First-principles data

Calculations on orthorhombic CuFeCoSnGe (Pmma) with vdW-DF2 yield a net magnetic moment μ of 0.28 μB/atom.

Calculations on a (100)-oriented tetragonal Co2B surface (I4/mcm) (7.4 Å film) with hybrid DFT (HSE06) yield a net magnetic moment μ of 0.99 μB/atom.

With DFT-PBEsol, we obtain for rhombohedral Co3Zn (R-3m) a net magnetic moment μ of 1.10 μB/atom.

Calculations on tetragonal HoVO4 (I41/a) with DFT (r2SCAN) yield a net magnetic moment μ of 0.67 μB/atom.

With hybrid DFT (HSE06), we obtain for a (100)-oriented tetragonal PuOBr surface (P4/nmm) (8.1 Å film) a net magnetic moment μ of 1.67 μB/atom.

Calculations on a thin (101)-oriented layer of TiHg (about 14 Å thick, with Ag for the outermost Hg) with DFT-PBEsol (remark: doubtful) yield a net magnetic moment μ of 0.14 μB/atom.

With DFT-PBEsol, we obtain for cubic Zr3ScCo8Al4 (Pm-3m) a net magnetic moment μ of 0.20 μB/atom.

With DFT-PBEsol, we obtain for a (0001)-oriented trigonal Mn2Ga2Si surface (P-3m1) (10.0 Å film) a net magnetic moment μ of 0.77 μB/atom.